When B1 MgO with 2 of its Mg atoms replaced by Al and 1 Mg site left vacant, in 16 formula units (lowest-energy config. found, stress = 0, SG I4/mmm, pseudocubic a ≤ b ≤ c) is calculated with r²SCAN+rVV10 (remark: not checked against measurements), the a is 4.152 Å, the cell parameter along the b axis is 4.157 Å, the lattice parameter c is 4.157 Å and the cell volume divided by the number of formula units is 17.94 Å^3.
When cubic zinc-blende ZnO with 4.17% of the cations substituted by Li and 4.17% by Sc (fully relaxed, single Zn44Li2Sc2O48 SQS) is calculated with GGA-PBEsol (remark: not checked against measurements), the lattice constant a is 4.552 Å.
We ran r²SCAN+rVV10 on polar orthorhombic (Pca21) ZrO2 with Eu on 12.5% of the cation sites and compensating vacancies on 3.12% of the O sites (stress-free, one quasi-random Zr28Eu4O62 cell) (remark: not checked against measurements; a more distorted form of the stress-free polar phase is lower) and found that its lattice constant a is 5.297 Å, its unit-cell edge b is 5.113 Å and its lattice constant c is 5.172 Å.
We ran r²SCAN on Li+P co-substituted rocksalt AlN (cation-site fractions: 4.17% Li, 4.17% P) (fully relaxed, single Al44Li2P2N48 SQS) (remark: not checked against measurements) and found that its lattice constant a is 4.036 Å.
We ran GGA-PBEsol on perovskite BaZrO3 with 2 Zr replaced by Hf in a supercell of 8 formula units (one quasi-random cell, stress-free, space group Cmcm, pseudocubic axes a ≤ b ≤ c) (remark: not checked against measurements; its symmetry isn't settled) and found that its a is 4.168 Å, its cell parameter along the b axis is 4.176 Å, its lattice parameter c is 4.176 Å, its cell volume divided by the number of formula units is 72.67 Å^3, its avg. ∠M–X–M (X = anion linking MX₆ octahedra) is 172.4 degrees and its largest departure of a unit-cell angle from 90° is 0.1 degrees.
We ran r²SCAN on Mg-Zr co-doped h-BN-like AlN (16.7% Mg, 16.7% Zr of cation sites), constrained to be planar (in-plane lattice fixed to that of wurtzite (0001) at +1% biaxial strain, one Al32Mg8Zr8N48 special quasirandom structure) (remark: not checked against measurements) and found that its lattice constant a is 3.279 Å and its lattice constant c is 4.506 Å.
We ran r²SCAN+rVV10 on Li+In co-substituted rocksalt ZnO (cation-site fractions: 25% Li, 25% In) (fully relaxed, single Zn24Li12In12O48 SQS) (remark: not checked against measurements) and found that its lattice constant a is 4.333 Å.
When layered hexagonal (held flat) GaN with Mg on 8.33% of the cation sites and Si on 8.33% of the cation sites (clamped to the wurtzite phase's (0001) plane at +2% biaxial strain, one quasi-random Ga40Mg4Si4N48 cell) is calculated with r²SCAN (remark: not checked against measurements), the lattice constant a is 3.240 Å and the lattice constant c is 4.814 Å.
We ran r²SCAN+rVV10 on a perovskite cell of 8 CaTiO3 units with co-substitution of 2 Ca by Bi and 2 Ti by Sc (single SQS, zero stress, space group P1, pseudocubic axes with a ≤ b ≤ c) (remark: not checked against measurements) and found that its a is 3.872 Å, its cell parameter along the b axis is 3.876 Å, its lattice parameter c is 3.876 Å and its cell volume divided by the number of formula units is 58.17 Å^3.
Experiment gives VN (Fm-3m) a = 4.13 Å (B1 (rock-salt), approximate composition). When VN [Fm-3m] is calculated with RPBE (remark: in r2SCAN the structure is unstable, or nearly so, even before it's strained), the a is 4.141 Å.
When GaP [P63mc] (wurtzite structure) is calculated with r²SCAN, the a is 3.843 Å and the lattice parameter c is 6.337 Å.
We ran r²SCAN+rVV10 on held-flat layered hexagonal Al0.67Sc0.33N with As on the anion site at 4.17% occupancy (fully relaxed, single Al32Sc16N46As2 SQS) (remark: not checked against measurements) and found that its lattice constant a is 3.483 Å and its lattice constant c is 4.286 Å.
We ran r²SCAN+rVV10 on Al0.67Sc0.33N in the sodium chloride structure with Hf occupying 4.17% of the cation positions and C occupying 4.17% of the anion positions (fully relaxed, single Al30Sc16Hf2C2N46 SQS) (remark: not checked against measurements) and found that its lattice constant a is 4.248 Å.
We ran GGA-PBEsol on perovskite-type SrZrO3 with 2 Na on the Sr sublattice and 1 vacancy on the O sublattice per 8 formula units (Pm-symmetry configuration, lowest in energy of those found, stress σ = 0, pseudocubic directions with c ≥ b ≥ a) (remark: not checked against measurements) and found that its a is 4.058 Å, its cell parameter along the b axis is 4.076 Å, its lattice parameter c is 4.104 Å, its cell volume divided by the number of formula units is 67.89 Å^3, its avg. ∠M–X–M (X = anion linking MX₆ octahedra) is 155.1 degrees and its largest departure of a unit-cell angle from 90° is 0.6 degrees.
We ran LDA on TiO2:Sb (rutile, 4 Sb_Ti and 1 V_Ti in 12 formula units) (lowest arrangement found, stress-free, space group Pmm2, the ideal rutile cell's axes a ≤ b) (remark: not checked against measurements; the rutile cell can't hold a distortion that may lower it) and found that its a is 4.594 Å, its cell parameter along the b axis is 4.594 Å, its lattice parameter c is 2.997 Å, its cell volume divided by the number of formula units is 31.63 Å^3 and its largest departure of a unit-cell angle from 90° is 0.2 degrees.
We ran LDA on anatase TiO2:Gd,Ta (1 Gd and 1 Ta at Ti sites, 16-formula-unit cell) (lowest in energy of the arrangements tried, cell shape and volume relaxed, space group P1, parent anatase cell axes with a ≤ b) (remark: not checked against measurements) and found that its a is 3.768 Å, its cell parameter along the b axis is 3.775 Å, its lattice parameter c is 9.686 Å, its cell volume divided by the number of formula units is 34.44 Å^3 and its largest departure of a unit-cell angle from 90° is 0.5 degrees.
We ran LDA on a perovskite cell of 8 SrZrO3 units with co-substitution of 1 Zr by In and 1 O by F (lowest-energy configuration found, zero stress, space group P1, pseudocubic axes with a ≤ b ≤ c) (remark: not checked against measurements) and found that its a is 4.058 Å, its cell parameter along the b axis is 4.059 Å, its lattice parameter c is 4.065 Å, its cell volume divided by the number of formula units is 66.95 Å^3, its avg. ∠M–X–M (X = anion linking MX₆ octahedra) is 153.4 degrees and its largest departure of a unit-cell angle from 90° is 0.6 degrees.
We ran LDA on Mg-Si co-doped h-BN-like AlN (8.33% Mg, 8.33% Si of cation sites), constrained to be planar (in-plane lattice fixed to that of wurtzite (0001) at -2% biaxial strain, one Al40Mg4Si4N48 special quasirandom structure) (remark: not checked against measurements) and found that its lattice constant a is 3.032 Å and its lattice constant c is 4.487 Å.
We ran r²SCAN on Zn-Hf co-doped h-BN-like GaN (16.7% Zn, 16.7% Hf of cation sites), constrained to be planar (in-plane lattice fixed to that of wurtzite (0001) at +2% biaxial strain, one Ga32Zn8Hf8N48 special quasirandom structure) (remark: not checked against measurements) and found that its lattice constant a is 3.331 Å and its lattice constant c is 4.857 Å.
When layered hexagonal (held flat) GaN with Be on 4.17% of the cation sites and Zr on 4.17% of the cation sites (stress-free, one quasi-random Ga44Be2Zr2N48 cell) is calculated with r²SCAN (remark: not checked against measurements), the lattice constant a is 3.299 Å and the lattice constant c is 4.780 Å.
When polar orthorhombic (Pca21) Hf0.5Zr0.5O2 with Se on 1.56% of the anion sites (stress-free, one quasi-random Hf16Zr16O63Se cell) is calculated with LDA (remark: not checked against measurements), the lattice constant a is 5.211 Å, the unit-cell edge b is 5.026 Å and the lattice constant c is 5.038 Å.
We ran r²SCAN+rVV10 on Mg-Hf co-doped h-BN-like GaN (16.7% Mg, 16.7% Hf of cation sites), constrained to be planar (in-plane lattice fixed to that of wurtzite (0001) at -2% biaxial strain, one Ga32Mg8Hf8N48 special quasirandom structure) (remark: not checked against measurements) and found that its lattice constant a is 3.213 Å and its lattice constant c is 5.096 Å.
When Sr+Ti co-substituted rocksalt GaN (cation-site fractions: 4.17% Sr, 4.17% Ti) (fully relaxed, single Ga44Sr2Ti2N48 SQS) is calculated with r²SCAN+rVV10 (remark: not checked against measurements), the lattice constant a is 4.267 Å.
When Pca2₁ Hf0.5Zr0.5O2 with 3.12% La on cation sites and 1.56% H on anion sites (fully relaxed, single Zr16Hf15LaO63H SQS) is calculated with LDA (remark: not checked against measurements), the lattice constant a is 5.207 Å, the unit-cell edge b is 5.015 Å and the lattice constant c is 5.033 Å.